Calculated properties

Calculations on a surface N atom (bonded to H and Si, and to Hf of the adsorbate; accepting an H bond from N; 0.1 Å above the adsorbate-free surface's top heavy atom) beside the adsorbed product of the step N-Hf(NH2)(NEtMe)2* + NH3 → N-Hf(NH2)2(NEtMe)* + HNEtMe (earlier: Hf(NEtMe)4 binds at N-H and loses NEtMe as HNEtMe, then NH3 replaces the grafted group's NEtMe with NH2, releasing HNEtMe) on β-Si3N4(0001) slab terminated by 6.0 NH2 and 6.0 NH per square nanometer of surface (θ = 0.67 nm⁻²) with HSE06 ΔSCF on r2SCAN+rVV10 geometries (remark: its lab check passed, but had no case like this; the product may have lower forms) yield a N 1s core-level binding energy (CLBE, from the surface's pre-adsorption vacuum level, aligned to one measured peak) of 400.36 eV and a N 1s CLS relative to the substrate component of -0.07 eV.
With a collision-limit estimate on r2SCAN-D4//PBE0-D3(BJ), we obtain for the gas-phase reaction [Ti(OiPr)4]2 → 2 Ti(OiPr)4 (remark: not checked against measurements; at the collision or kT/h limit) a common logarithm of an upper bound on the high-pressure-limit rate constant in s⁻¹ at 200 °C of 13.0.
Calculations on Ga on Hf's site near the interface of amorphous HfO2 on amorphous InGaZn4O7 (3.8 Å into the amorphous HfO2 from interface 1, at a site bonded to 7 O) with TASK (remark: one site in one model; shallow levels aren't counted; includes a wider rearrangement of the stack; its depth differs with its charge) yield a stable charge state at the a-InGaZn4O7 VBM of 1 e and a stable defect charge for the Fermi level at the bottom of the conduction band of amorphous InGaZn4O7 of -1 e.
With HSE06 on r2SCAN geometries, we obtain for an O atom (bonded to 2 Ga and 1 Zn; 2.82 Å from the defect) at an O vacancy holding one H (charge +1; as H on metal; the missing O was bonded to 2 Ga and 1 Zn; nearest metals Ga at 1.9 Å, Zn at 2.7 Å, Ga at 3.1 Å, Zn at 3.2 Å and Ga at 3.3 Å) in InGaZnO4 (amorphous, low density, 5.24 g/cm³) (remark: such values missed their lab check; a learned potential made the glass) a ¹⁷O C_Q of -4.97 MHz.
Calculations on H2F3⁻-induced Si–O bond scission in Si(OSiH3)2(CH3)–OSiH3 (low-k OSG cluster model) in aqueous solution (3 extra explicit H2O, [etchant] = 1 M, associative pathway) with PBE0-D3(BJ)/SMD//B3LYP-D4 (remark: this method missed its lab check; the change with temperature is unreliable) yield a log10 of the Eyring rate constant per bond (s⁻¹) at 80 °C and 1 M etchant of -0.2.
With r2SCAN, we obtain for an O atom (bonded to 3 Ga; 2.44 Å from the defect) at an O vacancy holding one H (charge +1; as H on metal; the missing O was bonded to 2 In and 2 Ga; nearest metals Ga at 1.8 Å, Ga at 2.2 Å, In at 2.3 Å, In at 2.7 Å and Ga at 3.5 Å) in amorphous indium-gallium oxide (1:2 In:Ga) (remark: such values missed their lab check; a learned potential made the glass; includes a lasting rearrangement of the glass) a ¹⁷O C_Q of 3.25 MHz and an electric field gradient asymmetry parameter of 0.11.
Calculations on an O atom (bonded to 2 In, 1 Ga and 1 Zn; 2.53 Å from the defect) at an O vacancy holding one H (charge +1; as H on metal; the missing O was bonded to 1 In and 2 Ga; nearest metals Ga at 2.1 Å, Ga at 2.4 Å, In at 2.7 Å, Zn at 3.2 Å and Zn at 3.2 Å) in amorphous 2:1:2 indium-gallium-zinc oxide with LAK on r2SCAN geometries (remark: such values missed their lab check; a learned potential made the glass) yield a ¹⁷O C_Q of -2.87 MHz.
With r2SCAN, we obtain for Au_{Ga} in monoclinic gallium(III) oxide (energetically preferred configuration in each charge state) (remark: not checked against measurements) a double donor level (+2/+1) above Ev of 0.67 eV, a pressure coefficient of the energy separation from the VBM up to the (+2/+1) level of 11 meV/GPa and a shift per unit pressure of the (+2/+1) trap depth measured from the conduction band edge, EC − ET of 34 meV/GPa.
With scalar-relativistic r2SCAN, we obtain for the isolated neutral F–Ir diatomic system (lowest electronic state found, classical scattering, repulsive part of the potential, F projectile on a stationary Ir target, lab-frame energy) (remark: not checked against measurements) a Sn at 110 eV of 54.1 eV Å², a Sn at 330 eV of 101 eV Å², a Sn at 1099 eV of 180 eV Å² and a Sn at 3297 eV of 268 eV Å².
Calculations on the isolated neutral Co–Se diatomic system (lowest-energy state found, with respect to the isolated atoms) with scalar-relativistic Hartree-Fock (remark: not checked against measurements) yield an interaction energy ΔE_int at 0.25 Å of 9486.4 eV, an interaction energy ΔE_int at 0.3 Å of 6229.9 eV, an interaction energy ΔE_int at 0.35 Å of 4193.9 eV, an interaction energy ΔE_int at 0.4 Å of 2839.7 eV, an interaction energy ΔE_int at 0.45 Å of 1994.3 eV and an interaction energy ΔE_int at 0.5 Å of 1451.5 eV.
With scalar-relativistic Hartree-Fock, we obtain for the isolated neutral Rh–Lu diatomic system (lowest-energy state found, zero impact parameter, as a function of c.m. collision energy) (remark: not checked against measurements) a r_min at 1 eV of 1.941 Å, a r_min at 3 eV of 1.799 Å, a r_min at 10 eV of 1.598 Å, a r_min at 30 eV of 1.393 Å, a r_min at 100 eV of 1.152 Å and a r_min at 300 eV of 0.934 Å.
With r2SCAN+rVV10, we obtain for the (100)-oriented 180° domain wall in tetragonal PbTiO3 (ε11 = ε22 = +2%, P ∥ x3) a lav(Ti), domain interior of 2.005 Å, a lav(Pb), domain interior of 2.838 Å, an avg. Ti bond length, DW region of 2.002 Å and an avg. Pb bond length, DW region of 2.829 Å.
With r2SCAN+rVV10, we obtain for the etch step H2O2(g) → H2O (near the surface, with no covalent bond to it) + O (on its neighbour Si and the site's own Si), with the surface's Si-Si (the named bond) parted (the first reaction of H2O2 near the Si-Si back bond of (*Si)SiF3; once the site has reacted with 2 HF) on Si(100)-(2×1) passivated with one H per dimer atom (two per dimer) (lateral cell area of 1.18 nm²) (remark: this method missed its lab check on barriers; another bond may react more easily) a barrier height measured from the adsorbed state of 0.54 eV, a saddle-point energy relative to the separated reactants of 0.17 eV, an Eb,rev of 5.89 eV and an overall activation barrier (maximum energy increase from any state to a subsequent one) of 0.54 eV.
With r2SCAN ΔSCF, we obtain for an O atom (bonded to 1 Hf at 2.01 Å and 2 W at 2.02 to 2.09 Å; 2.6 Å from the defect's centre; 1.6 Å into the monoclinic HfO2(010) from the electrode's outer plane) at interstitial N (1.7 Å into the monoclinic HfO2(010) from the electrode's outer plane) in a stack of W(110)/m-HfO2(010)/W(110) MIM structure with 5.6 added oxygen atoms per nm² (remark: atoms' shifts narrowly missed their lab check; one small model of the interface; atoms move off their sites; the oxide's binding energies are probably too high) an O 1s core-electron binding energy (CEBE) from the Fermi level, with one-line calibration to experiment of 530.21 eV.
With LAK on r2SCAN geometries, we obtain for an O atom (bonded to 4 In; 3.35 Å from the defect) at an O vacancy (charge 0; the missing O was bonded to 3 In and 1 Zn; nearest metals In at 1.8 Å, Zn at 2.4 Å, In at 2.6 Å, In at 2.7 Å and In at 3.0 Å) in amorphous indium-zinc oxide (5:1 In:Zn) (remark: such values missed their lab check; a learned potential made the glass; it may ionize in a larger cell) a ¹⁷O C_Q of -3.19 MHz.
With LDA, we obtain for P-doped monoclinic Hf0.5Zr0.5O2 (P21/c) with 12.5% of cation sites doped and charge-compensating cation vacancies on 3.12% of cation sites (zero stress, one Zr14Hf13P4O64 special quasirandom structure (SQS)) a tr(ε^S)/3 (static, relative) of 19.2, a minimum principal value of the static relative permittivity tensor at fixed strain of 16.4, a median principal value of the static relative permittivity tensor, constant strain of 19.2 and a highest principal component of the static clamped-strain permittivity of 22.1.
Calculations on gaseous MnBr(CO)4 (name: bromotetracarbonylmanganese) with B2GP-PLYP-D3(BJ)//ωB97X-D3(BJ) (remark: not checked against measurements) yield an AIE of 8.56 eV.
Calculations on one NH3 molecule in amorphous SiO2 (densified) with transition-state theory on rev-vdW-DF2 on r2SCAN+rVV10 geometries (remark: not checked against measurements; the glass is a bond-switching model; uncertain by an order of magnitude or more; a real film may be far more permeable; in some cells a lower path may be missing, or one of the path's saddles is unconfirmed, so the barrier may be too low) yield a common logarithm of the infinite-dilution permeability in mol m⁻¹ s⁻¹ Pa⁻¹ at T = 200 °C (median of 5 supercells) of -28.9, a common logarithm of the infinite-dilution permeability in mol m⁻¹ s⁻¹ Pa⁻¹ at T = 400 °C (median of 5 supercells) of -25.1 and a common logarithm of the infinite-dilution permeability in mol m⁻¹ s⁻¹ Pa⁻¹ at T = 900 °C (median of 5 supercells) of -21.2.
With B3LYP-D4/C-PCM, we obtain for the first intermediate in the aqueous cleavage of the Si-Si bond of SiHF-Si on an edge of a ten-atom cage cut from silicon and capped with H, as on a (100) face (a cluster model of silicon) by F⁻ (3 further explicit waters, etchant at 1 mol/L, associative path; at this point: adduct) a Si(central)–Si(leaving) bond length of 2.360 Å.
Calculations on interstitial H in amorphous In-Ga-O with an In/Ga atomic ratio of 1/1 (mean value over samples) with r2SCAN (remark: a learned potential made the glass; not checked against measurements; the RPA puts such levels lower in energy; some of its traps are shallow in r2SCAN, and may ionise in a larger cell) yield a (+1/-1) charge transition level below the conduction band minimum, between the most stable site of each charge state of -0.85 eV.
Calculations on an O atom (bonded to 2 In, 1 Ga and 1 Zn; 3.68 Å from the defect) at an O vacancy holding one H (charge +1; as H on metal; the missing O was bonded to 1 In, 1 Ga and 2 Zn; nearest metals In at 1.9 Å, Zn at 2.0 Å, Zn at 2.1 Å, Ga at 2.2 Å and Ga at 3.6 Å) in amorphous 2:1:1 indium-gallium-zinc oxide with HSE06 on r2SCAN geometries (remark: such values missed their lab check; a learned potential made the glass) yield a ¹⁷O C_Q of -0.51 MHz.
Calculations on the P-4m2 phase of Si3Ge with aluminum substituted for 2.08% of its silicon atoms (7.5×10²⁰ dopants per cm³) (ordered alloy, periodic array of neutral dopants, site beside 2 Si and 2 Ge, at the undoped r2SCAN lattice, site symmetry mm2, no spin-orbit coupling) with r2SCAN (remark: the same calculation in HSE06 missed its lab check; another form is close in energy, and other methods may prefer it) yield a rigid-band m*_opt of the dopant-free host at matched hole concentration of 0.344 m0 and an unscreened plasma energy of the undoped host in the rigid-band approximation at the same hole concentration of 1.74 eV.
Calculations on the gas-phase protolysis AlF3 + (CH3)2NNH2 → Al(CH3N(CH3)NH)F2 + HF with collision-limit rate theory on r2SCAN-D4//ωB97X-D3(BJ) (remark: the same calculation in ωB97M-V missed its lab check on rates; no saddle was found, and the real rate may be far lower; the pair may be trapped as a complex) yield a log10 of the upper-bound bimolecular rate constant in cm³/(molecule·s) at 100 °C (high-pressure limit) of -17.9, a log10 of the upper-bound bimolecular rate constant in cm³/(molecule·s) at 200 °C (high-pressure limit) of -16.3, a log10 of the upper-bound bimolecular rate constant in cm³/(molecule·s) at 300 °C (high-pressure limit) of -15.1 and a log10 of the upper-bound bimolecular rate constant in cm³/(molecule·s) at 400 °C (high-pressure limit) of -14.3.
Calculations on the reaction FeBr(CO)2(g) + e⁻ → Fe(CO)2⁻(g) + Br(g) with ωB97M-V//ωB97X-D3(BJ) (remark: not checked against measurements; a ground state's spin is unsure; spin-contaminated) yield a minimum energy thermochemically required for the reaction at 0 K of 2.79 eV.
Calculations on loss of Cl⁺ from gas-phase SnHCl3⁺ leaving neutral SnHCl2 with ωB97M-V//ωB97X-D3(BJ) (remark: not checked against measurements) yield a reaction energy for dissociation at 0 K of 5.76 eV.
Calculations on a substrate-free HfO2 film with a thickness of 8 cation layers, cut parallel to the (011) plane of the polar Pca21 crystal (c as the polar axis, uptake of 1 H2O per surface plus transfer of 1 H⁺ from the positive to the negative surface, cell area 37 Å²) with r2SCAN on r2SCAN+rVV10 geometries (remark: not checked against measurements) yield a surface energy per unit area (mean of both faces, relative to the crystal and free H2O at 0 K) of 0.89 J/m^2, an E_form from bulk monoclinic P21/c and free molecular H2O at 0 K of 319.9 meV per cation and a bulk energy difference ΔE, parent phase minus monoclinic (P21/c) phase of 61.7 meV per cation.
Calculations on the reaction HF* → F* + H* on Mo(110) precovered with 11.6 C per nm² (1.12 nm² cell) with harmonic transition-state theory on RPBE//rev-vdW-DF2 (remark: the layer has a lower arrangement that the search missed; the surface itself rearranges; counts from the reactant's rearranged layer; the search may have missed a lower arrangement of the layer; may include a further rebuilding of the surface; any barrier to entering the layer is left out) yield a log₁₀ of the reaction probability per gas-surface collision at 300 °C, without blocking by the layer of -3.6.
With PBEsol, we obtain for HfO2 (polar orthorhombic, No. 29) doped with Al and Ta on 3.12% and 3.12% of the cation sites respectively (zero stress, one Hf30AlTaO64 special quasirandom structure (SQS)) (remark: not checked against measurements) a mean optical dielectric constant of 5.14.
With scalar-relativistic MP2, we obtain for an isolated pair of neutral Fe and Ba atoms (lowest electronic state found, spin-unrestricted) (remark: less sure, as one determinant describes the pair poorly; unlike r2SCAN's) a 2M_S at R = 2 Å of 4 and a 2M_S at R = 2.2 Å of 4.
Calculations on the reaction TaCp(CO)2* → Ta(CO)2* + (Cp)* on Si-terminated TaSi2(10-12) with harmonic transition-state theory on r2SCAN+rVV10//rev-vdW-DF2 (remark: the same calculation in rev-vdW-DF2 missed its lab check on barriers; the surface itself rearranges; DFT didn't follow the whole path) yield a log10 kf(200 °C) in s⁻¹ of -13.3, a log10 kf(300 °C) in s⁻¹ of -8.8, a log10 kf(400 °C) in s⁻¹ of -5.6 and a log10 kb (s⁻¹ per site, unit coverages) at 300 °C of -1.0.
With RPBE//rev-vdW-DF2, we obtain for the reaction RuO4* → RuO3* + O* on Al-terminated RuAl(100) precovered with 22.3 Ru per nm² (1.07 nm² cell) (remark: the program warned about an electronic state; it may split as it lands; the surface itself rearranges; the layer rearranges into a lower form than its reference; the layer is metastable) a forward activation barrier from the adsorbed reactant of 1.51 eV.
Calculations on gaseous TaF2Cl3 (name: trichlorodifluorotantalum) with ωB97X-D3(BJ) yield a r(Ta-F) (center to ligand) of 1.876 Å, a r(Ta-Cl) (center to ligand) of 2.270 Å, a Cl–Ta–Cl valence angle of 120 degrees, an angle Cl-Ta-F of 90 degrees and a F–Ta–F valence angle of 180 degrees.